Simulation summary

compound; case; method; remark; lowest segregation energy relative to the same kind of site in bulk CuAl2 (negative if bound) [eV]
Ag substituting for Al at the (211) twin boundary in θ-CuAl2; 1.36 solute atoms per nm²; PBEsol; "not checked against measurements; may include another fault beside the boundary"; -0.36